Formula, Space group, Case, Theory, Result, experiment
MgLiAs, F-43m, -, DFT-PBEsol, lattice parameter along the a axis 6.153 Å; ρ_calc 3.027 g/cc; average nearest-neighbor distance 2.664 Å; average nearest-neighbor distance around As (CN = 8) 2.664 Å, a = 6.21 Å
PdPt3Y2Ge4, C222, -, DFT-r2SCAN, lattice parameter along the a axis 6.042 Å; cell parameter along the b axis 6.044 Å; cell parameter along the c axis 10.08 Å, -
TaTi2ZrN4, P2/m, "tantalum-site antimony, sublattice concentration 1/4", DFT-r2SCAN, lattice parameter along the a axis 5.378 Å; cell parameter along the b axis 3.108 Å; cell parameter along the c axis 5.395 Å; average distance from the dopant site to its 6 nearest neighbors 2.257 Å; change in cell volume per atom 2.192 %, -
Al2Cu2STe3, C2, -, DFT-r2SCAN, lattice parameter along the a axis 12.92 Å; cell parameter along the b axis 5.850 Å; cell parameter along the c axis 5.859 Å; ρ_calc 4.981 g/cc; average nearest-neighbor distance 2.414 Å; β (conventional cell) 116.2 degrees, -